[r2SCAN+rVV10] BaTl8 (space group I4/mmm), (112) surface: surface energy per unit area = 0.58 J m⁻²